Computed values

Formula  Space group  System  Method  Result
Ba4RbSb3O  I4/mcm, #140  at T = 600 K  r2SCAN+rVV10  upper cut-off frequency enclosing 50% of the integrated spectral thermal conductivity κ(ω) 29 1/cm; upper cut-off frequency enclosing 90% of the integrated spectral thermal conductivity κ(ω) 103 1/cm
CsHSi2O5  Pnma  electrons  HSE06 with spin–orbit coupling  (PF/τ)_max (300 K) 2.9 ×10¹⁰ W/(m K² s); (PF/τ)_max (600 K) 8.5 ×10¹⁰ W/(m K² s); (PF/τ)_max (900 K) 15 ×10¹⁰ W/(m K² s)